Within transition-state theory on HSE06-D3(BJ)//r2SCAN+rVV10 with a CCSD(T) cluster correction, the reaction N-H* + BCl3 → N-BCl2* + HCl (first ligand exchange) on α-cristobalite SiO2(101) with 4.9 NH2 per nm² (1.63 nm² cell) (remark: r2SCAN+rVV10 missed its lab check on barriers; the products lie above the transition state; the surface is metastable, as it has a lower form) is found to have a log10 of the rate constant of crossing the barrier in s⁻¹ (from the adsorbed state, 100 °C) of 2.5, a log10 of the rate constant of crossing the barrier in s⁻¹ (from the adsorbed state, 200 °C) of 4.7, a log10 of the rate constant of crossing the barrier in s⁻¹ (from the adsorbed state, 300 °C) of 6.1 and a log10 of the rate constant of crossing the barrier in s⁻¹ (from the adsorbed state, 400 °C) of 7.2.

The reaction N-W(NtBu)2(NMe2)* + N2H4 → N-W(NtBu)2(NHNH2)* + HNMe2 (co-reactant's ligand exchange; following N-H* + W(NtBu)2(NMe2)2 → N-W(NtBu)2(NMe2)* + HNMe2; the grafted W is bonded to one NH of the surface) on β-Si₃N₄(0001) terminated with 6.0 NH₂ and 6.0 NH groups per nm² (A_cell = 1.50 nm²) was studied in transition-state theory on rev-vdW-DF2//r2SCAN+rVV10 (remark: r2SCAN+rVV10 missed its lab check on barriers), where its log10 of the rate constant of crossing the barrier in s⁻¹ (from the adsorbed state, 100 °C) equals -0.1, its log10 of the rate constant of crossing the barrier in s⁻¹ (from the adsorbed state, 200 °C) equals 2.5, its log10 of the rate constant of crossing the barrier in s⁻¹ (from the adsorbed state, 300 °C) equals 4.2 and its log10 of the rate constant of crossing the barrier in s⁻¹ (from the adsorbed state, 400 °C) equals 5.5.